DFT results

We ran HSE06 on r2SCAN geometries on an additional ruthenium atom in the amorphous GeSe<sub>2</sub> matrix (charge +2, Fermi level at mid-gap, mean over cells' lowest sites) (remark: not checked against measurements; a learned potential made the glass; the guest binds to a flaw of the glass in some cells) and found that its solution energy relative to a free ruthenium atom is -4.80 eV.
When an In atom (bonded to 6 O; 3.86 Å from the defect) at interstitial H (charge -1; as a hydroxyl; nearest metals In at 2.6 Å, In at 2.7 Å, In at 2.8 Å, In at 2.9 Å and In at 3.1 Å) in amorphous In-Ga oxide (In:Ga = 3:1) is calculated with DFT (r2SCAN) (remark: such values missed their lab check, which had only other elements; a learned potential made the glass; it may ionize in a larger cell; metals trap two of the electrons, and in HSE06 such forms are almost never as stable as charge +1), the ¹¹⁵In quadrupolar coupling constant C_Q is 216 MHz and the electric field gradient asymmetry parameter is 0.14.
When an interstitial hydrogen atom paired with antisite silicon on the carbon sublattice in 4H-SiC (space group P6<sub>3</sub>mc, #186) (4H polytype, charge +1, Cs symmetry, local vibrational mode: the highest of 3, mainly a stretch of Si-H) is calculated with HSE06 at r2SCAN's lattice, the harmonic vibrational wavenumber is 2196 1/cm.
When substitutional O on the N site (O_N) in freestanding monolayer h-BN is calculated with hybrid DFT (HSE06) (remark: the electrons may not be bound; such values missed their lab check), the transition level ε(0/-) measured from the VBM is 6.61 eV and the (0/-1) transition level referenced to vacuum is 0.04 eV.
When HBr adsorbed on the Al/Sc termination of Al<sub>3</sub>Sc(111) is calculated with rev-vdW-DF2 (remark: this method missed its lab check; some starts fell apart, so it may be short-lived), the E<sub>ad</sub> (negative = bound) is -0.41 eV.
We ran r2SCAN on r2SCAN+rVV10 geometries on a Sn atom (bonded to 4 Cl, and to Si of the surface) of intact adsorbed SnCl4 on clean NiSi(010) (Pnma setting, b the shortest axis) (coverage 0.89 per nm²) (remark: the thin slab distorts; the surface is metastable, as it has a lower form; partly dissociated, with a bond stretched by over 18%; at best metastable, as a reacted form is lower) and found that its Bader charge on Sn in the ground state is 1.30 e, its net Bader charge of the core-ionized tin atom, core-hole charge included is 1.40 e and its change in adsorbate Bader electron population from the ground state to the core-hole state (overestimates electron transfer) is 0.79.
We ran PBE0-D3(BJ)//ωB97X-D3(BJ) on the gas-phase dissociative ionization e⁻ + NiCp(allyl) → Ni(allyl) + Cp⁺ + 2 e⁻ (remark: not checked against measurements) and found that its minimum energy thermochemically required for the reaction at 0 K is 11.98 eV.
We ran r2SCAN-D4//ωB97X-D3(BJ) on the gas-phase dissociative ionization e⁻ + Sc(SiH3)Cl2 → ScCl2⁺ + SiH3 + 2 e⁻ (remark: not checked against measurements) and found that its minimum energy thermochemically required for the reaction at 0 K is 9.25 eV.
We ran hybrid DFT (HSE06) on a single selenium atom adsorbed on a suspended GaSe monolayer (remark: the same atoms are lower as another defect; such values missed their lab check) and found that its transition level ε(+/0) measured from the VBM is 0.30 eV, its transition level ε(+/0) measured down from the CBM is 2.55 eV, its (+1/0) transition level referenced to vacuum is -6.01 eV, its transition level ε(0/-) measured from the VBM is 2.72 eV, its transition level ε(0/-) measured down from the CBM is 0.12 eV and its (0/-1) transition level referenced to vacuum is -3.59 eV.
When interstitial Cl in diamond cubic Si (space group Fd-3m) (in its lowest form at each charge) is calculated with DD-r2SCAN, the relaxation volume ΔV<sub>rel</sub> of the +1 charge state, Fermi energy at the valence band edge is 20.9 Å³, the V<sub>rel</sub> (q = +1, E<sub>F</sub> = CBM) is 18.2 Å³, the ∂E^f/∂ε<sub>biax</sub>, (001) plane, tensile ε > 0, q = +1, E<sub>F</sub> = VBM is -164 meV/%, the dE_f/dε for uniaxial stress ∥ [110] (ε > 0 in tension, q = +1, E<sub>F</sub> = E<sub>VBM</sub>, min. over orientations) is -156 meV/% and the strain coefficient of the formation energy (tension positive) for uniaxial loading along [110] with free lateral relaxation, most positive over orientations, charge +1, Fermi level at E<sub>V</sub> is 3 meV/%.
We ran transition-state theory on rev-vdW-DF2//r2SCAN+rVV10 on the reaction Cl* + H* → HCl(g) (recombinative desorption) at an adatom and the nearest rest atom (Ge-Cl and Ge-H) on otherwise clean Ge(111)-2×2 with adatoms (1.66 nm² cell) (remark: r2SCAN+rVV10 missed its lab check on barriers; the products lie above the transition state) and found that its base-10 logarithm of the barrier-crossing rate constant in s⁻¹ at 300 °C is 5.0, its base-10 logarithm of the barrier-crossing rate constant in s⁻¹ at 400 °C is 6.3 and its base-10 logarithm of the barrier-crossing rate constant in s⁻¹ at 500 °C is 7.2.
We ran CCSD(T)//ωB97X-D3(BJ) on the gas-phase ion-pair formation e⁻ + LaMe2(OH) → LaMe2⁺ + OH⁻ + e⁻ (remark: not checked against measurements) and found that its minimum energy thermochemically required for the reaction at 0 K is 8.77 eV.
We ran PBEsol on r2SCAN+rVV10 geometries on BaSnO<sub>3</sub> with the perovskite structure ((111) film at -2% biaxial strain, space group R-3m, pseudocubic axes a ≤ b ≤ c) (remark: this method missed its lab check) and found that its optical relative permittivity parallel to a is 4.80, its optical dielectric constant along the b axis is 4.80 and its high-frequency relative permittivity parallel to the c axis is 4.77.
When one Ne atom in amorphous SiO2 of ordinary density, built by bond switching (at one cell's lowest site, centred 2.83 Å from the nearest atom of the undisturbed glass, closest contact Ne to O 2.85 Å, at rest) is calculated with r2SCAN+rVV10 (remark: the glass is a bond-switching model), the net Bader charge of the neon atom is -0.02 e, the maximum displacement magnitude among the glass matrix atoms is 0.03 Å and the host strain energy is 0.00 eV.
We ran r2SCAN+rVV10//rev-vdW-DF2 on the reaction CN* → C* + N* on Si-terminated NiSi2(111) (remark: not checked against measurements) and found that its reaction energy for separately adsorbed reactants and products is 2.58 eV.
We ran a collision-limit estimate on PBE0-D3(BJ) on the gas-phase reaction Ge(SMe)4 → Ge(SMe)3 + SMe (remark: not checked against measurements) and found that its log10 of an upper bound on the high-pressure rate constant in s⁻¹ at 200 °C is -12.5, its log10 of an upper bound on the high-pressure rate constant in s⁻¹ at 300 °C is -6.9 and its log10 of an upper bound on the high-pressure rate constant in s⁻¹ at 400 °C is -2.9.